Formula, Symmetry, System, Method, Remark, Result
AgHSe, "Cc, #9", -, PBEsol, without LO-TO splitting, top zone-centre optical mode 2158 cm^-1
Sr2ScNbO6, P4/mcc, -, SevenNet-l3i5 (machine-learned potential), -, V/N 13.6 Å³/atom
NaO₄Se, "P-1, #2", -, N12-SX, -, calculated energy band gap 5.30 eV
PdSn, "P6/mmm, #191", lattice parameters set to AgSn values, PBEsol+DMFT, -, maximum long-time d-shell magnetic moment in the paramagnetic phase 0.020 μB; largest instantaneous d-shell magnetic moment 0.676 μB; mass enhancement m*/m 1.016
Cu4AlGa2BS8, C2, "-1.5% biaxial strain in the (001) plane, other dimensions held", SCAN+rVV10, -, calculated lowest direct bandgap 1.908 eV
CuTa, "R-3m, #166", -, AM05, -, reflectance R at λ = 589 nm 68.98 %; 589 nm refractive index 2.909; 589 nm extinction coefficient 4.715; 193 nm refractive index 1.298; 193 nm extinction coefficient 2.262
AsLa₂N, "R-3m, #166", -, r2SCAN, -, energy difference ΔE with respect to the P4/mmm ordered configuration -230.3 meV/atom
AuSn2Sb3, Cc, -, HSE06, -, calculated energy band gap 0.00 eV
GaNi₅P, "P4/mmm, #123", -2% (100) biaxial strain, PBEsol+DMFT, -, maximum long-time d-shell magnetic moment in the paramagnetic phase 0.035 μB; largest instantaneous d-shell magnetic moment 0.990 μB; mass enhancement m*/m 1.314
Hf4NiGa, P4/mcc, -, LDA, -, mean density of states in a window of roughly ±0.4 eV centred on EF 1.167 states/eV per atom
Al₄MnRh₂, "P4/mmm, #123", lattice parameters set to MnRh₂Cd₄ values, r2SCAN, -, incompressibility 43 GPa
Co₂Pd₃RuSi₃, "Amm2, #38", -, PET-OMat-S (machine-learned potential), -, V/N 13.2 Å³/atom
AgFeGa₂Rh₄, "P4/mmm, #123", -, r2SCAN, -, V/N 14.0 Å³/atom
ordered BaZn₃.₅Cd₀.₅, "P-4m2, #115", -, rSCAN, -, mean density of states in a window of roughly ±0.2 eV centred on EF 0.676 states/eV per atom
Cr₃Ge, "Fm-3m, #225", -, PBEsol, doubtful, magnetization M 0.45 μB/atom
SrPtSb2O6, R3, -, LDA, doubtful: it includes the strain energy of another functional's geometry, ΔEf -1.54 eV atom⁻¹
AsC₂OZr₄, "R-3m, #166", -, r2SCAN, -, V/N 14.5 Å³/atom
Ni₃Si₄, "C2/m, #12", +2.4% (010) biaxial strain, r2SCAN, doubtful, strain-induced change in total energy 12.43 meV/atom
BrCN, "Pmmn, #59", +1.6% (010) biaxial strain, PBEsol+D3(BJ), -, calculated lowest direct bandgap 5.538 eV
As₂Li₂Th, "P-3m1, #164", -, LDA+SOC, -, V/N 21.2 Å³/atom
C₁₄H₁₂F₄Br₂N₂, "P2₁/c, #14", -, r²SCAN+D4, doubtful: it includes the strain energy of another functional's geometry, ΔEf -0.31 eV atom⁻¹
CdHgMgS₃, "C222₁, #20", -, PET-OMat-S (machine-learned potential), -, V/N 25.3 Å³/atom
InPt₂Zr, "P4₂/mmc, #131", -, SevenNet-0 (machine-learned potential), doubtful: it relaxed to a cell whose proportions differ from the given one's by over 8%, ΔEf -0.77 eV atom⁻¹
ClCs₂F₅NaSb, "I4mm, #107", -, PET-OMat-S+D3(BJ) (machine-learned potential), -, GH 12.10 GPa; Young's modulus (Voigt–Reuss–Hill average) 31.84 GPa; elastic stiffness constant C11 59.50 GPa; elastic stiffness constant C12 9.35 GPa; elastic stiffness constant C13 15.06 GPa; elastic stiffness constant C33 61.62 GPa
La3Pd4Cd4, Immm, -, r²SCAN+D3(BJ)-ATM+SOC, -, mean density of states in a window of roughly ±0.4 eV centred on EF 0.555 states/eV per atom
4H-SZn, -, -0.5% (11-20) biaxial strain, G0W0+BSE, -, median of the energy distribution of optical transitions 6.224 eV
KLiCrO4, I-4, -1% biaxial strain in the (001) plane, MGGAC, doubtful, average electron effective mass 5.27 m₀
ScInTe3, Cmc21, -1.5% uniaxial strain along [100], rev-vdW-DF2, -, V/N 32.6 Å³/atom
GdMnRuSn₂, "I-4m2, #119", -, PET-OMat-S (machine-learned potential), -, elastic stiffness constant C11 97.26 GPa; elastic stiffness constant C12 76.11 GPa; elastic stiffness constant C13 83.26 GPa; elastic stiffness constant C33 134.2 GPa; elastic stiffness constant C44 -71.26 GPa
Tl2LiAgBr2Cl2, Pmm2, on the lattice of Cs2LiAgBr2Cl2, CAM-B3LYP, -, E_onset (α = 10 μm⁻¹) 6.791 eV; reflectance R at λ = 589 nm 8.075 %; 589 nm refractive index 1.794; 589 nm extinction coefficient 0.000; 193 nm refractive index 2.242; 193 nm extinction coefficient 0.000
SrZrSb2, R-3m, -, MACE-MPA-0 (machine-learned potential), -, V/N 30.6 Å³/atom
InGaAsSb, P4/mmm, -, optB88-vdW, -, calculated energy band gap 0.00 eV